Computed values

When M'-yttrium orthotantalate (+3% equibiaxial strain in (100), other strain components zero) is calculated with DFT-PBEsol, the mean distance to the nearest neighbour is 1.996 Å, the shortest distance from O to its first shell of neighbours is 1.886 Å and the longest distance from O to its first shell of neighbours is 2.013 Å. We ran DFT-PBE on a sheet of GeSe (+0.8% uniaxial strain in its plane, at right angles to a shortest lattice vector) and found that its mean distance to the nearest neighbour is 2.564 Å, its height between the outermost atoms is 1.440 Å, its shortest distance from Se to its first shell of neighbours is 2.564 Å, its longest distance from Se to its first shell of neighbours is 2.573 Å and its transverse strain in the plane is -0.162 %. When NiFe (#123) (cell parameters taken from FePd) is calculated with DFT-PBE, the mean distance to the nearest neighbour is 2.687 Å and the mean distance from the Ni site to its 12 nearest neighbours is 2.695 Å. When PtRh (#123) (+1.6% equibiaxial strain in (110), other strain components zero) is calculated with DFT-PBEsol, the mean distance to the nearest neighbour is 2.742 Å, the shortest distance from Rh to its first shell of neighbours is 2.742 Å and the longest distance from Rh to its first shell of neighbours is 2.763 Å. When MgNa2GeO4 (#25) (cell parameters taken from Na2CdGeO4) is calculated with DFT-PBEsol, the mean distance to the nearest neighbour is 2.069 Å and the mean distance from the Mg site to its 6 nearest neighbours is 2.137 Å. When VNF (Cmmm) (on the lattice of NbNF) is calculated with DFT-PBEsol, the mean distance to the nearest neighbour is 2.013 Å and the mean distance from the V site to its 6 nearest neighbours is 2.078 Å. We ran DFT-PBE on HfPb2GeN4 (#8) (+3% strain along [100], no Poisson relaxation) and found that its mean distance to the nearest neighbour is 2.044 Å, its shortest distance from Hf to its first shell of neighbours is 2.037 Å and its longest distance from Hf to its first shell of neighbours is 2.081 Å. We ran DFT-PBEsol on H2CdGeO4 (#6) (+1% equibiaxial strain in (001), other strain components zero) and found that its mean distance to the nearest neighbour is 1.406 Å and its longest distance from Cd to its first shell of neighbours is 2.834 Å. We ran rev-vdW-DF2 on ordered W0.5Mo0.5Se0.5Te1.5 (#156) (-2.4% equibiaxial strain in (0001), other strain components zero) and found that its mean distance to the nearest neighbour is 2.659 Å, its shortest distance from Te to its first shell of neighbours is 2.714 Å and its longest distance from Te to its first shell of neighbours is 2.717 Å. When a 2D sheet of PtSnSe4 (both in-plane lattice constants changed by +2%) is calculated with DFT-PBEsol, the mean distance to the nearest neighbour is 2.552 Å, the height between the outermost atoms is 2.932 Å, the shortest distance from Se to its first shell of neighbours is 2.515 Å and the longest distance from Se to its first shell of neighbours is 2.725 Å. When ordered In0.5Ga0.5As0.75Sb0.25 (#8) (-4.5% equibiaxial strain in (001), other strain components zero) is calculated with DFT-PBEsol, the mean distance to the nearest neighbour is 2.453 Å, the shortest distance from In to its first shell of neighbours is 2.548 Å and the longest distance from In to its first shell of neighbours is 2.709 Å. When beta-gallium(II) selenide (#194) (+1.6% equibiaxial strain in (0001), other strain components zero) is calculated with PBE+D3(BJ), the mean distance to the nearest neighbour is 2.471 Å, the shortest distance from Ga to its first shell of neighbours is 2.449 Å and the longest distance from Ga to its first shell of neighbours is 2.493 Å. When GaAlO3 (Cm) (+1.5% biaxial strain in the (100) plane, other dimensions held) is calculated with DFT-PBEsol, the mean distance to the nearest neighbour is 1.842 Å, the shortest distance from O to its first shell of neighbours is 1.794 Å and the longest distance from O to its first shell of neighbours is 2.080 Å. When MgCu (#221) (+2.25% [001]/[110] shear strain) is calculated with DFT-r2SCAN, the mean distance to the nearest neighbour is 2.669 Å, the shortest distance from Mg to its first shell of neighbours is 2.669 Å and the longest distance from Mg to its first shell of neighbours is 2.727 Å. When AlBN2 (#156) (-2.4% equibiaxial strain in (0001), other strain components zero) is calculated with DFT-PBEsol, the mean distance to the nearest neighbour is 1.622 Å, the shortest distance from Al to its first shell of neighbours is 1.777 Å and the longest distance from Al to its first shell of neighbours is 1.876 Å. We ran DFT-r2SCAN on ordered BiSc0.5In1.5N3 (#5) (cell parameters taken from Y2ScIn3N6) and found that its mean distance to the nearest neighbour is 2.276 Å and its mean distance from the Bi site to its 6 nearest neighbours is 2.434 Å. When perite BiPbO2Cl (+4.5% [010]/[001] shear strain) is calculated with DFT-PBE, the mean distance to the nearest neighbour is 2.484 Å, the shortest distance from Bi to its first shell of neighbours is 2.241 Å and the longest distance from Bi to its first shell of neighbours is 2.254 Å. When a 2D sheet of gallium(III) antimonide (GaSb) is calculated with DFT-PBE, the mean distance to the nearest neighbour is 2.571 Å, the height between the outermost atoms is 0.000 Å, the lattice constant a is 4.453 Å and the mean distance from the Sb site to its 3 nearest neighbours is 2.571 Å. When Cs4Cu6Te5 (P31m) (+2.4% biaxial strain in the (11-20) plane, other dimensions held) is calculated with DFT-PBE, the mean distance to the nearest neighbour is 2.832 Å, the shortest distance from Te to its first shell of neighbours is 2.457 Å and the longest distance from Te to its first shell of neighbours is 2.481 Å. When CdO (Cmcm) (on the lattice of HgO) is calculated with PBE+D3(BJ) (remark: doubtful), the mean distance to the nearest neighbour is 2.153 Å and the mean distance from the Cd site to its 2 nearest neighbours is 2.161 Å. We ran PBE+D3(BJ) on ordered GaSe0.25S0.75 (#156) (-2.4% equibiaxial strain in (0001), other strain components zero) and found that its mean distance to the nearest neighbour is 2.349 Å, its shortest distance from Ga to its first shell of neighbours is 2.326 Å and its longest distance from Ga to its first shell of neighbours is 2.440 Å. We ran DFT-PBEsol on lead(II) metasilicate (PbSiO3) (#221) (cell parameters taken from PbGeO3) and found that its mean distance to the nearest neighbour is 2.080 Å and its mean distance from the Si site to its 6 nearest neighbours is 1.921 Å. When BiSbSTe2 (#6) (+2.25% equibiaxial strain in (001), other strain components zero) is calculated with DFT-PBEsol, the mean distance to the nearest neighbour is 2.829 Å, the shortest distance from Sb to its first shell of neighbours is 2.568 Å and the longest distance from Sb to its first shell of neighbours is 2.771 Å. When TaSiC2 (#186) (+2.25% equibiaxial strain in (0001), other strain components zero) is calculated with DFT-PBEsol, the mean distance to the nearest neighbour is 1.985 Å, the shortest distance from Ta to its first shell of neighbours is 2.064 Å and the longest distance from Ta to its first shell of neighbours is 2.160 Å.